Calculated properties

| Crystal | System | Functional | Remark | Unrelaxed charge transition level (0 → -1, initial-state geometry) with respect to the valence band top of Si [eV] | Lattice relaxation energy following the vertical 0 → -1 transition [eV] | Mass-weighted displacement ΔQ between charge states 0 and -1 [amu^½ Å] |
|---|---|---|---|---|---|---|
| interstitial H near the interface of SiO2 on Si(001) (model 2) | 0.1 Å into the Si from interface 1, bonded to 2 Si at charge +1, bonded to 1 Si at charge -1 | HSE06 hybrid DFT | one site in one model; a metastable level; includes a wider rearrangement of the stack; its rebonding leaves an atom further out short of a bond; this method missed its lab check | 1.03 | 0.36 | 3.0 |